Crystal & Space group & System & Method & ²⁷Al quadrupolar coupling constant [MHz] & Spin density integrated over the atom's Voronoi cell [electrons] \\
\hline
2H-AlN & - & titanium substitutional on aluminum next to a sulfur substitutional on nitrogen, charge +1, spin 1/2, about Cs symmetry, nucleus: Al with 4 N at 1.86 to 1.91 Å, 3.26 Å from the atom with the most spin, mean of 2 alike & DD-PBE0 on HSE06 geometries & 2.66 & 0.003 \\
θ-Al$_{2}$O$_{3}$ & C2/m, #12 & vacant aluminum site next to a hafnium substitutional on aluminum, charge -1, spin 1/2, on the Al site with 4 O at a mean 1.77 Å and the Al site with 6 O at a mean 1.93 Å, about Cs symmetry, nucleus: Al with 6 O at 1.84 to 2.05 Å, 1.89 Å from the atom with the most spin, mean of 2 alike & r2SCAN on HSE06 geometries & 3.47 & -0.006 \\